Hf2ZrS5Se (P3m1), -0.75% biaxial strain in the (0001) plane by r2SCAN+D3(BJ) -> length of lattice vector a 3.630 Å, c lattice constant 17.79 Å, theoretical density 5.625 g/cm³, average nearest-neighbor distance 2.552 Å, min. S–1NN distance 2.523 Å, maximum first-shell bond length around sulfur 2.554 Å
ordered Cd0.25Zn0.75O (Cm), +2.4% (001) biaxial strain by PBEsol -> length of lattice vector a 12.46 Å, b-axis lattice constant 3.381 Å, c lattice constant 5.659 Å, theoretical density 5.955 g/cm³, average nearest-neighbor distance 2.004 Å, min. Zn–1NN distance 1.963 Å
Ba2TiSnO6 (Pmm2), at 3 GPa by PBE -> length of lattice vector a 4.085 Å, b-axis lattice constant 8.121 Å, c lattice constant 4.148 Å, theoretical density 6.482 g/cm³, average nearest-neighbor distance 2.145 Å, min. Sn–1NN distance 2.043 Å
NiRu3Si3 (Pnma) by PBE -> length of lattice vector a 5.057 Å, b-axis lattice constant 4.084 Å, c lattice constant 16.88 Å